Ru₂Al₃ (#139), Zn in solid solution, element-rich limits at μi = μi(pure element) or where a vacancy formation energy reaches zero, other compounds neglected by RPBE on r²SCAN geometries (remark: the same calculation in r2SCAN missed its lab check; this route is in doubt) -> Ru-rich equilibrium activation enthalpy of diffusion via V_Ru, with its most stable site as the zero of energy 6.53 eV, activation energy for Al-vacancy-mediated diffusion at equilibrium under Ru-rich conditions, referenced to the most stable site 2.56 eV, activation energy for Ru-vacancy-mediated diffusion at equilibrium under Al-rich conditions, referenced to the most stable site 3.35 eV, Al-rich equilibrium activation enthalpy of diffusion via V_Al, with its most stable site as the zero of energy 4.99 eV